Simulation summary

Calculations on Sr2LuWO6 (C2/m) with optB88-vdW yield a ΔEf of -3.4 eV atom⁻¹. Calculations on BeCu2S4Si (I-42m) (biaxial ε∥ = +3%, (100) plane) with r2SCAN+D4 yield a strain-induced change in total energy of 10.97 meV/atom and a half-trace of the in-plane stress tensor (compression negative) of 3.475 GPa. Calculations on Al2SSe2 (C2/m) with PET-MAD-S 1.6 (machine-learned potential) yield a ΔEf of -1.0 eV atom⁻¹. With PBEsol, we obtain for Ge3S2Se3Sn2 (R3m) (at 2 GPa) (remark: without LO-TO splitting) a highest phonon wavenumber at q = 0 (without LO–TO splitting) of 245 1/cm.